First-principles data

- amorphous ZrO2/largely disordered HfSr interface: DFT (r2SCAN) (remark: a learned potential made the glass; this method failed its lab check) effective work function 3.271 eV
- NiGe(210) (MnP structure) covered by Cu(001): r2SCAN+rVV10 interfacial work of separation 2.62 J/m², min(W_sep, 2γ_metal) 2.62 J/m², equilibrium contact angle 73 °, interfacial distance 1.53 Å